Simulation summary

Q: What does DFT (PBEsol) give for trigonal As2 C2 Ta1 Ti3 [P3m1, trigonal] (remark: doubtful: the average over energy may be far from the value at the Fermi level itself, and can even change the other way)?
A: The N(E) within ~0.2 eV of E<sub>F</sub> is 0.514 states/eV per atom.

Q: What does BEEF-vdW give for Na3HgF6 [R3] (remark: doubtful: the average over energy may be far from the value at the Fermi level itself, and can even change the other way)?
A: The N(E) within ~0.2 eV of E<sub>F</sub> is 1.051 states/eV per atom.

Q: What does TM give for trigonal Al2 Ga1 Pd2 [P-3m1, trigonal]?
A: The N(E) within ~0.2 eV of E<sub>F</sub> is 0.240 states/eV per atom.

Q: What does hybrid DFT (HSE06) give for tetragonal Al4 Cu1 Rh5 [P4/mmm, tetragonal]?
A: The N(E) within ~0.2 eV of E<sub>F</sub> is 0.195 states/eV per atom.

Q: What does vdW-DF3-opt1 give for trigonal Hf3 S3 Se1 Te2 [P31m, trigonal]?
A: The N(E) within ~0.2 eV of E<sub>F</sub> is 0.118 states/eV per atom.

Q: What does rVV10 give for rhombohedral Ag5 Sn1 [R32, rhombohedral] (+3.6% biaxial strain in the (10-10) plane)?
A: The N(E) within ~0.2 eV of E<sub>F</sub> is 0.261 states/eV per atom.

Q: What does SCAN give for tetragonal Pd1 Sb3 Zr2 [P-4m2, tetragonal] (-1.5% biaxial strain in the (001) plane)?
A: The N(E) within ~0.2 eV of E<sub>F</sub> is 0.481 states/eV per atom, the strain energy is 5.413 meV/atom and the avg. in-plane stress (+ = tension) is -2.719 GPa.

Q: What does HLE17 give for AlB2-type VB<sub>2</sub> (+4.5% shear strain between [0001] and [1-100])?
A: The N(E) within ~0.2 eV of E<sub>F</sub> is 0.428 states/eV per atom and the mean Fermi velocity ⟨v<sub>F</sub>⟩ is 4.307 10⁵ m/s.

Task: estimate the hybrid DFT (HSE06) result for Nb3Al5 [Pmmm].
Answer: N(E) within ~0.2 eV of E<sub>F</sub> 0.410 states/eV per atom

Q: What does BLYP give for hexagonal Ge1 Hf1 N1 Zr1 [P-6m2, hexagonal] (on the lattice of HfZrSnN)?
A: The N(E) within ~0.2 eV of E<sub>F</sub> is 0.406 states/eV per atom.

Task: estimate the HISS result for cubic Mn7 Pd1 [Fm-3m, cubic] (-2% biaxial strain in the (001) plane).
Answer: N(E) within ~0.2 eV of E<sub>F</sub> 0.390 states/eV per atom, spin polarization near E<sub>F</sub> -13.88 % and maximum spin magnetic moment on a single atom 3.772 μ_B

Task: estimate the DFT (PBEsol) result for rhombohedral Sn1 V1 [R-3m, rhombohedral].
Answer: N(E) within ~0.2 eV of E<sub>F</sub> 1.280 states/eV per atom, mean Fermi velocity ⟨v<sub>F</sub>⟩ 2.820 10⁵ m/s, free-carrier plasma energy averaged over all directions 4.282 eV, bare in-plane plasma frequency ω<sub>p</sub>,ab 3.966 eV, ω<sub>p</sub> ∥ c 4.853 eV and direction-averaged resistivity scaling figure of merit (ρ<sub>0λ</sub>) 9.179 10⁻¹⁶ Ω m²

Task: estimate the DFT (r2SCAN) result for monoclinic Au2 In1 Sb1 [Pm, monoclinic] (+1.5% uniaxial strain along [010], other dimensions held).
Answer: N(E) within ~0.2 eV of E<sub>F</sub> 0.389 states/eV per atom, mean Fermi velocity ⟨v<sub>F</sub>⟩ 9.371 10⁵ m/s, strain energy 1.618 meV/atom and uniaxial stress (+ tensile, − compressive) 1.438 GPa

Q: What does AM05 give for hexagonal Al1 Ni2 [P-62m, hexagonal]?
A: The N(E) within ~0.2 eV of E<sub>F</sub> is 0.649 states/eV per atom.

Task: estimate the hybrid DFT (HSE06) result for trigonal Co2 Ge2 Si1 [P-3m1, trigonal].
Answer: N(E) within ~0.2 eV of E<sub>F</sub> 0.261 states/eV per atom

Q: What does DFT (r2SCAN) give for orthorhombic Al2 In2 N1 Sb3 [Pmm2, orthorhombic]?
A: The N(E) within ~0.2 eV of E<sub>F</sub> is 0.124 states/eV per atom.

Task: estimate the vdW-DF3-opt1 result for orthorhombic Au1 Br2 Cl2 K2 [Cmmm, orthorhombic] (-0.5% biaxial strain in the (001) plane).
Answer: N(E) within ~0.2 eV of E<sub>F</sub> 0.405 states/eV per atom, strain energy 0.185 meV/atom and avg. in-plane stress (+ = tension) -0.215 GPa

Task: estimate the r²SCAN+SOC result for TiIr [P4/mmm].
Answer: N(E) within ~0.2 eV of E<sub>F</sub> 0.896 states/eV per atom, mean Fermi velocity ⟨v<sub>F</sub>⟩ 4.437 10⁵ m/s, free-carrier plasma energy averaged over all directions 6.127 eV, bare in-plane plasma frequency ω<sub>p</sub>,ab 5.615 eV, ω<sub>p</sub> ∥ c 7.040 eV and direction-averaged resistivity scaling figure of merit (ρ<sub>0λ</sub>) 6.795 10⁻¹⁶ Ω m²

Q: What does r²SCAN+D3(BJ) give for rhombohedral C1 Nb2 Se2 [R-3m, rhombohedral]?
A: The N(E) within ~0.2 eV of E<sub>F</sub> is 0.209 states/eV per atom.

Q: What does r²SCAN-L give for hexagonal C1 N4 Nb4 V1 [P-6m2, hexagonal]?
A: The N(E) within ~0.2 eV of E<sub>F</sub> is 0.319 states/eV per atom.

Task: estimate the DFT (r2SCAN) result for tetragonal Co1 Ir2 Ni1 [I-4m2, tetragonal] (remark: doubtful: a missing or small moment may come from starting with too little spin, or none).
Answer: N(E) within ~0.2 eV of E<sub>F</sub> 1.140 states/eV per atom and mean Fermi velocity ⟨v<sub>F</sub>⟩ 3.415 10⁵ m/s

Q: What does WC give for trigonal Ca2 S3 Y1 [P-3m1, trigonal]?
A: The N(E) within ~0.2 eV of E<sub>F</sub> is 0.216 states/eV per atom.

Task: estimate the r²SCAN+D3(BJ)-ATM result for hexagonal Cu1 Ta1 [P-6m2, hexagonal].
Answer: N(E) within ~0.2 eV of E<sub>F</sub> 0.578 states/eV per atom, mean Fermi velocity ⟨v<sub>F</sub>⟩ 5.101 10⁵ m/s, free-carrier plasma energy averaged over all directions 5.480 eV, bare in-plane plasma frequency ω<sub>p</sub>,ab 5.581 eV, ω<sub>p</sub> ∥ c 5.270 eV and direction-averaged resistivity scaling figure of merit (ρ<sub>0λ</sub>) 9.837 10⁻¹⁶ Ω m²

Q: What does optB88-vdW give for rhombohedral B2 Ga1 O6 Sr1 [R-3, rhombohedral] (-1% biaxial strain in the (0001) plane)?
A: The N(E) within ~0.2 eV of E<sub>F</sub> is 0.688 states/eV per atom.

Task: estimate the HSE12 result for orthorhombic In1 Pd1 Sc1 [Cmcm, orthorhombic].
Answer: N(E) within ~0.2 eV of E<sub>F</sub> 0.349 states/eV per atom

Q: What does MS2 give for cubic Al1 W1 [Fd-3m, cubic]?
A: The N(E) within ~0.2 eV of E<sub>F</sub> is 0.254 states/eV per atom and the mean Fermi velocity ⟨v<sub>F</sub>⟩ is 4.771 10⁵ m/s.

Q: What does SG4 give for hexagonal C2 Mo1 Zr1 [P6<sub>3</sub>/mmc, hexagonal]?
A: The N(E) within ~0.2 eV of E<sub>F</sub> is 0.036 states/eV per atom.

Q: What does SCAN give for trigonal As2 In3 N1 [P3m1, trigonal] (-1% biaxial strain in the (10-10) plane)?
A: The N(E) within ~0.2 eV of E<sub>F</sub> is 0.104 states/eV per atom.

Task: estimate the DFT (PBEsol) result for rhombohedral Ga5 N2 P1 Sb2 [R3m, rhombohedral].
Answer: N(E) within ~0.2 eV of E<sub>F</sub> 0.292 states/eV per atom

Q: What does DFT (r2SCAN) give for MgC2 [P6/mmm] (on the lattice of MgB2)?
A: The N(E) within ~0.2 eV of E<sub>F</sub> is 0.413 states/eV per atom and the mean Fermi velocity ⟨v<sub>F</sub>⟩ is 7.709 10⁵ m/s.

Q: What does TM give for cubic Ag1 Cu4 Ti1 [F-43m, cubic] (+3% shear strain between [001] and [110])?
A: The N(E) within ~0.2 eV of E<sub>F</sub> is 0.679 states/eV per atom.

Q: What does rev-vdW-DF2 give for trigonal Cu2 Ga2 Mg1 Y1 [P-3m1, trigonal]?
A: The N(E) within ~0.2 eV of E<sub>F</sub> is 0.508 states/eV per atom.